With DD-RSH-CAM, we obtain for substitutional Pb on the Zn site (PbZn) in zinc oxide (ZnO) a nearest-neighbor Pb-O distance (charge state +2) of 2.02 Å, a Δr(Pb) from the lattice site, q = +2 of 0.03 Å, a nearest-neighbor Pb-O distance (charge state +1) of 2.14 Å, a Δr(Pb) from the lattice site, q = +1 of 0.04 Å, a nearest-neighbor Pb-O distance (charge state 0) of 2.23 Å and a Δr(Pb) from the lattice site, q = 0 of 0.09 Å.